formula & case & theory & remark & energy change on moving the solute from a substitutional site in bulk Mo to the most stable segregation site [eV] \\
\hline
solute Sb at a Σ = 3 (110) twist boundary in BCC Mo & one solute atom per 0.84 nm² & GGA-PBEsol & the same calculation in r2SCAN missed its lab check & -0.19 \\